Zn₅S₃Se₂ (space group #160), +1.5% (101̄0) biaxial strain; MACE-MPA-0 (machine-learned potential); volume: 22 Å³/atom
MgPdSr₂O₄ (space group #123); LDA; formation energy: -2.1 eV/atom